Computed values

amorphous In-Ga-Zn oxide (In:Ga:Zn = 2:1:3), O atom (bonded to 2 In and 2 Zn at 1.95 to 2.35 Å), defect-free, quenched sample 2 by LAK on r2SCAN geometries (remark: such values missed their lab check; a learned potential made the glass) -> ¹⁷O QCC (C_Q) 2.40 MHz
gas-phase electron-impact dissociative ionization e + MoF2(NH2) → MoF(NH2)⁺ + F + 2e by ωB97M-V//ωB97X-D3(BJ) (remark: not checked against measurements) -> thermodynamic threshold (T = 0 K) 13.22 eV
gas-phase dissociative ionization e⁻ + As(NMe2)2 → As(NMe2)⁺ + NMe2 + 2 e⁻ by CCSD(T)//ωB97X-D3(BJ) (remark: not checked against measurements) -> thermodynamic threshold (T = 0 K) 9.17 eV
single W_Ru defect on a site 3.9 Å under the stepped (10-15) surface of Ru by r2SCAN+rVV10 on rescaled rev-vdW-DF2 geometries (remark: the same calculation in rev-vdW-DF2 missed its lab check on pure metals) -> substitutional energy of W at the Ru site (μ_W and μ_Ru from the pure solids) -0.31 eV
V_O at the 180° (010) DW in polar o-phase Hf0.5Zr0.5O2 (Pca2_1), with the tetragonal pattern kept and the polar layers in register, cations ordered in planes that alternate along c, at +1% biaxial strain across the polar axis, charge +2, defect at (0.25, 0.75, 0.25) of the non-polar parent's cell, 3-fold O site, one defect per 53 Å² of wall by LDA on r2SCAN+rVV10 geometries (remark: not checked against measurements; the periodic cell distorts the wall's potential step; uncorrected for its images' field, which can attract the wall) -> magnitude of the energy change of the defect from one domain to the other 0.004 eV
the reaction CHCHCHCHC* → CCHCHCHC* + H* on Rh(111) by harmonic transition-state theory on RPBE//rev-vdW-DF2 -> log10(k_f/s⁻¹) at 200 °C 10.8, log10(k_f/s⁻¹) at 300 °C 11.3, log10(k_f/s⁻¹) at 400 °C 11.7, log10(k_rev/s⁻¹) at 300 °C, per site at unit coverages 7.4
β-Si3N4(0001) with 6.0 OH and 6.0 NH per nm², tetrakis(tert-butoxo)hafnium adsorbed, 1.50 nm² cell, gas at 10 Pa by transition-state theory on ωB97M-V//r2SCAN+rVV10 (remark: not checked against measurements; the slab has a lower form) -> log10 θ_eq of the intact molecule at 250 °C, neglecting reactions -6.7
monoclinic (P21/c) HfO2 with Ba on 3.12% of the cation sites and compensating vacancies on 1.56% of the O sites, clamped to the polar phase's (111) plane at +3% biaxial strain, in its own lowest orientation, one quasi-random Hf31BaO63 cell by r2SCAN (remark: not checked against measurements) -> average low-frequency dielectric constant at constant strain 19.1, out-of-plane static permittivity at fixed strain, long axis about 55° and twofold axis about 55° from the film normal, with the normal inside the obtuse monoclinic angle 19.7, mean electronic dielectric constant 4.63, smallest principal value of ε_r^S (static) 15.5, intermediate principal low-frequency dielectric constant at constant strain, ionic plus electronic 20.0, largest eigenvalue of the static dielectric tensor at fixed strain 21.8
m-zirconia, silicon–hydrogen defect pair (Si(Zr)–H(i)), charge -1, atom: O with 3 Zr at 2.08 to 2.13 Å, 2.1 Å from the defect by r2SCAN -> O Bader charge q (ground state) -1.29 e, O Bader charge variation ΔQ with respect to the perfect lattice 0.07 e
gaseous NCO, name: the neutral radical of the isocyanato ligand by ωB97M-V//ωB97X-D3(BJ) (remark: not checked against measurements) -> vertical ionization potential 11.99 eV, vertical electron affinity EA_v 3.34 eV, VDE of the anion 3.64 eV
isolated Ga⁰–Nb⁰ atom pair, in the lowest electronic state located by scalar-relativistic r2SCAN -> highest occupied molecular orbital energy at a separation of 0.7 Å -3.83 eV, highest occupied molecular orbital energy at a separation of 0.8 Å -3.91 eV, highest occupied molecular orbital energy at a separation of 0.9 Å -4.28 eV, highest occupied molecular orbital energy at a separation of 1 Å -4.35 eV, highest occupied molecular orbital energy at a separation of 1.1 Å -4.41 eV, highest occupied molecular orbital energy at a separation of 1.2 Å -4.28 eV
clean (0001) face of Al2O3 in the alpha phase, surface O atom (bonded to 2 Al, and to Si of the adsorbate; 0.3 Å above the adsorbate-free surface's top heavy atom) beside intact adsorbed SiF4, coverage = 0.73/nm2 by r2SCAN on r2SCAN+rVV10 geometries (remark: partly dissociated, with a bond stretched by over 18%; a bond of the surface opens) -> ground-state QTAIM charge of O -1.65 e, final-state Bader charge of O, including the core-hole charge -0.95 e
GaN(0001) with H2O on one quarter of the topmost Ga atoms and OH on all the others, band of the torsion of OH bonded to Ga (mixed with the Ga-O stretch of OH bonded to Ga; torsion of OH2 bonded to Ga; the highest in wavenumber of 4 such; one mode per cell), supercell cross-section 1.0 nm² by rev-vdW-DF2 (remark: the slab has an unscreened polarization field) -> ω_harm 638 cm⁻¹
methylated a-SiO2 (SiOCH model) with 2.8 Si-CH3 and 1.4 OH per nm², reaction O-H* + Ru(EtCp)(NC4H4) → O-Ru(EtCp)* + pyrrole (Ru(EtCp)(NC4H4) = (ethylcyclopentadienyl)(pyrrolyl)ruthenium) at a full inhibitor layer of (dimethylamino)trimethylsilane (bound by SiMe3(NMe2) + H* → SiC3H9* + C2H7N; 0.7 per nm²), 1.45 nm² periodic slab, gas held at 10 Pa by transition-state theory on r2SCAN+rVV10 (remark: not checked against measurements; from a constrained structure, not a true saddle; one patch of a glass that a learned potential made; the slab may have a lower form; the true top may be higher; with estimated vibrations) -> activation energy for reaction out of the adsorbed state from the Arrhenius equation at 250 °C 1.10 eV, log10(A / s⁻¹) for the reaction from the adsorbed state at 250 °C 11.8, log10 of the rate constant from the adsorbed state in s⁻¹ at 250 °C 1.2, log10 of the rate constant of the reverse reaction in s⁻¹ at 250 °C 12.6, log10 of the reactive sticking coefficient at 250 °C -15.2
isolated neutral Te–Te atom pair, lowest electronic state found, head-on collision, vs. center-of-mass energy by scalar-relativistic CCSD(T) (remark: not checked against measurements) -> internuclear separation at closest approach for E = 1 eV 2.068 angstrom, internuclear separation at closest approach for E = 3 eV 1.987 angstrom, internuclear separation at closest approach for E = 10 eV 1.817 angstrom, internuclear separation at closest approach for E = 30 eV 1.584 angstrom, internuclear separation at closest approach for E = 100 eV 1.279 angstrom, internuclear separation at closest approach for E = 300 eV 1.014 angstrom
gas-phase dissociative ionization e⁻ + SiMe3(CH2Ph) → SiMe2(CH2Ph)⁺ (rearranged) + CH3 + 2 e⁻ by ωB97M-V//ωB97X-D3(BJ) (remark: not checked against measurements) -> thermodynamic threshold (T = 0 K) 9.67 eV